Formula  Case  Theory  Remark  E_seg relative to the same defect in bulk Al3Sc (negative = bound) [eV]
diffusion of the pair of substitutional Cl and a vacancy on Al sites along the coincidence interface of Al3Sc(111) with Ru(0001)  matched at 3:13 surface cells, rotated by 16.1°, Ru strained by 2.7% and 2.7%  DFT (PBEsol)  the same calculation in r2SCAN missed its lab check; an idealized interface  -0.95
diffusion of the pair of substitutional Nb and a vacancy on Al sites along the Σ5 (310)[001] symmetric tilt grain boundary in L12 Al3Sc  -  DFT (PBEsol)  not checked against measurements  -2.47
diffusion of the interstitial B along the coincidence interface of Al3Sc(111) with Ti-terminated TiN(111)  matched at 1:4 surface cells, rotated by 0°, TiN strained by -3.4% and -3.4%  DFT (PBEsol)  the same calculation in r2SCAN missed its lab check; an idealized interface  -0.50